When dissociative electron capture by gaseous CuFCl to give CuF + Cl⁻ is calculated with B2GP-PLYP-D3(BJ)//ωB97X-D3(BJ) (remark: not checked against measurements), the thermochemical threshold energy at 0 K is -1.15 eV.